Calculated properties

formula; symmetry; system; theory; volume [Å³ per atom]
Ba3HfZr2O9; P4/mmm; at p = 3 GPa; PET-OMat-S (machine-learned potential); 14.8